DFT results

Q: What does r2SCAN meta-GGA give for V_N× in MoPrN2 (No. 62) (N-rich regime)?
A: The formation energy is 1.97 eV.